Computed values

Crystal & Symmetry & Functional & Second-order elastic constant C44 [GPa] & Poisson's ratio ν_H in the Hill approximation & Isotropic aggregate V_P [km s⁻¹] & Transverse wave speed c_T in a polycrystalline solid [km s⁻¹] & Debye temperature derived from elastic moduli [K] \\
\hline
Al₂CuYZn & I4mm & PET-OMat-S (machine-learned potential) & 53.73 & 0.297 & 5.174 & 2.779 & 352.7 \\